Crystal; Case; Theory; Remark; Result
chlorine-covered silicon (110) surface; reaction SiH2(g) + Cl* → SiH2Cl* (insertion in a surface bond) at a surface Si atom, 1.25 nm² cell; transition-state theory on HSE06-D3(BJ)//r2SCAN+rVV10 with a ωB97M-V cluster correction; "not checked against measurements; includes the strain of a crowded layer"; "log k (base 10, s⁻¹) referenced to the adsorbed state, T = 400 °C 7.7; log k (base 10, s⁻¹) referenced to the adsorbed state, T = 600 °C 8.6; log k (base 10, s⁻¹) referenced to the adsorbed state, T = 800 °C 9.1; log k (base 10, s⁻¹) referenced to the adsorbed state, T = 1000 °C 9.4"
α-quartz SiO2(0001) slab at a geminal hydroxyl coverage of 9.7 OH/nm²; "etch step (*O)SiCl3 + HCl(g) + H2O(g) → *OH + H2O(g) + SiCl4(g) (HCl breaking the last Si-O back bond, with H2O as the proton's relay; once the site has reacted with 1 HCl), 1.44 nm² cell"; transition-state theory on HSE06-D3(BJ)//r2SCAN+rVV10 with a CCSD(T) cluster correction; "r2SCAN+rVV10 missed its lab check on barriers; a lower adsorbed state, with the proton already passed, may exist"; "decadic logarithm of the barrier-crossing rate constant in s⁻¹ from the adsorbed state at 25 °C -8.5; decadic logarithm of the barrier-crossing rate constant in s⁻¹ from the adsorbed state at 250 °C 0.6; decadic logarithm of the barrier-crossing rate constant in s⁻¹ from the adsorbed state at 600 °C 5.4"
otherwise Cl-saturated Si(001)(2×1) containing rebonded SB steps; reaction Br* + H* → HBr(g) (recombinative desorption) at two neighbouring rebonded atoms at a step's foot (Si-Br and Ge-H), 4.73 nm² cell; transition-state theory on RPBE//r2SCAN+rVV10; "r2SCAN+rVV10 missed its lab check on barriers; the products lie above the transition state; the saddle may be that of another motion"; "base-10 logarithm of the barrier-crossing rate constant in s⁻¹ at 400 °C -1.4; base-10 logarithm of the barrier-crossing rate constant in s⁻¹ at 600 °C 2.2; base-10 logarithm of the barrier-crossing rate constant in s⁻¹ at 800 °C 4.4; base-10 logarithm of the barrier-crossing rate constant in s⁻¹ at 1000 °C 5.9"